Simulation summary

Crystal, Case, Functional, Remark, Result
"OH adsorbed on hydroxylated monoclinic HfO2(001), with 7.6 bridging OH per nm²", "intact molecule, surface coverage 0.95 nm^-2", ωB97M-V//r2SCAN+rVV10, not checked against measurements, adsorption energy E_ads (negative = exothermic) -1.21 eV
Sr(C5Me5)2 adsorbed on α-cristobalite SiO2(101) with 4.9 single silanols per nm², "intact molecule, surface coverage 0.61 nm^-2", RPBE-D3//r2SCAN+rVV10, "the same calculation in r2SCAN+rVV10 missed its lab check; at best metastable, as a reacted form is lower in r2SCAN+rVV10", adsorption energy E_ads (negative = exothermic) -1.10 eV
"RuCp2 adsorbed on Ru(0001), with a quarter layer of O in hcp hollows (2×2)", "intact molecule, surface coverage 0.99 nm^-2", rev-vdW-DF2, not checked against measurements, adsorption energy E_ads (negative = exothermic) -0.86 eV
MoCl5 adsorbed on Mo(110) precovered with 5.3 NH per nm², 1.12 nm² cell, optB88-vdW//rev-vdW-DF2, "the same calculation in rev-vdW-DF2 missed its lab check on clean surfaces; the layer rearranges into a higher form than its reference, and a lower one may exist; an adsorbed state may be short-lived; it may split as it lands", "E_ads (negative if bound) -5.87 eV; E_ads − E_ads(clean surface), positive if weaker 0.31 eV"
"Hf(NEtMe)4 adsorbed on Si(110), with one H on each top Si atom", "intact molecule, surface coverage 0.60 nm^-2", RPBE-D3//r2SCAN+rVV10, not checked against measurements, adsorption energy E_ads (negative = exothermic) -0.66 eV
"Hf(MeCp)2Me(OMe) adsorbed on W(110), with half a layer of O in threefold hollows (2×1)", "intact molecule, surface coverage 0.59 nm^-2", r2SCAN+rVV10, "not checked against measurements; at best metastable, as a reacted form is lower in r2SCAN+rVV10", adsorption energy E_ads (negative = exothermic) -1.61 eV
SiMe2Cl2 adsorbed on bare α-Al2O3(0001), "intact molecule, surface coverage 0.73 nm^-2", rev-vdW-DF2//r2SCAN+rVV10, "not checked against measurements; at best metastable, as a reacted form is lower in r2SCAN+rVV10", adsorption energy E_ads (negative = exothermic) -0.97 eV